Calculated properties

Crystal  System  Functional  Remark  Result
reaction Ru(hfac)2(CO)2* → Ru(hfac)2(CO)* + CO* on Ru(0001) precovered with 5.0 O per nm²  1.59 nm² cell, hfac: hexafluoroacetylacetonate  harmonic transition-state theory on rev-vdW-DF2  this method missed its lab check on clean surfaces' barriers; any barrier to entering the layer is left out; may be too fast, as any rise to the separated fragments isn't counted  log10 of the reactive sticking probability at 300 °C, assuming no blocking by the layer 0.0
HfF4(-111)  reaction Hf(hfac)2* + F* + Hhfac(g) → Hf(hfac)3* + HF(g) at a top Hf atom (originally bonded to 6 F), 1.78 nm² cell  r²SCAN+rVV10  not checked against measurements; a state may be metastable  reaction energy of the ligand's uptake 0.28 eV